First-principles data

Q: What does HSE06 give for Cu4Zn2SiGeSe8 (Amm2) (remark: doubtful: it includes the strain energy of another functional's geometry)?
A: The mixing enthalpy with respect to I-42m Cu2ZnGeSe4 and I-42m Cu2ZnSiSe4 is 0.922 meV atom⁻¹.